Simulation summary

TASK gives an O vacancy near the interface of nitrided SiO2 on 4H-SiC(11-20) (5.3 Å into the amorphous SiO2 from interface 1, at a site bonded to 2 Si) (remark: one site in one model; one charge is only metastable; the same calculation in HSE06 missed its lab check) a (+2/+1) charge transition level above the VBM of 4H-SiC of -0.53 eV, a (+2/0) charge transition level above the VBM of 4H-SiC of -0.86 eV and a (+1/0) charge transition level above the VBM of 4H-SiC of -1.19 eV.